Formula, Space group, System, Functional, Remark, Result
Sc2InAl2N5, R-3m, ε_biax = -2.4% in the (11-20) plane, PET-MAD-S 1.6 (machine-learned potential), -, volume per atom 10.0 Å³ per atom
Ba2GaSbO6, P4/mmm, -, LDA, -, volume per atom 13.0 Å³ per atom
TiTaO4, I41md, -, PBE, -, D_calc 7.042 g/cm3; ⟨dNN⟩ 2.002 Å; unit-cell parameter a 6.746 Å; cell parameter along the c axis 6.070 Å; minimum Ti–neighbor distance d_min 2.026 Å
BaO2, Pnma, -, PBE, doubtful: this method may have relaxed the cell to another structure than the given one, energy difference ΔE with respect to the I4/mmm phase 13.99 meV atom⁻¹